Calculated properties

## VGe₃ (vanadium germanide) (space group Pm-3n), neutral vanadium-on-Ge antisite, supercell size: 32 atoms
DFT-PBEsol results
remark: doubtful
density of states within about 0.4 eV of the Fermi level: 0.728 states/eV per atom
spin polarisation near the Fermi level: -2.68 %
net spin moment of the cell: 8.891 μB
largest spin moment on one atom: 1.241 μB